When Au4 Ta3 (I4/mmm) is calculated with PBEsol, the shear modulus G is 67 GPa and the elastic modulus (E) is 182 GPa.
When Fe3Co7 (P4/mmm) is calculated with r2SCAN, the shear modulus G is 113 GPa and the elastic modulus (E) is 285 GPa.
When LaYCoAlO6 (P21) is calculated with r2SCAN, the shear modulus G is 112 GPa and the elastic modulus (E) is 284 GPa.
When Cr3Si-type Mo3Sn is calculated with PBEsol, the shear modulus G is 110 GPa and the elastic modulus (E) is 287 GPa.
When Ga1 Mn1 N2 (Pna21) is calculated with r2SCAN, the shear modulus G is 56 GPa and the elastic modulus (E) is 150 GPa.
When Sc5GeTa18S36 (P312) is calculated with r2SCAN+rVV10, the shear modulus G is 67 GPa and the elastic modulus (E) is 164 GPa.
We ran PBEsol on Mo2 Nb1 O3 (P4/mmm) and found that its shear modulus G is 119 GPa and its elastic modulus (E) is 314 GPa.
We ran r2SCAN+rVV10 on Cu2 S1 (P43212) and found that its shear modulus G is 33 GPa and its elastic modulus (E) is 90 GPa.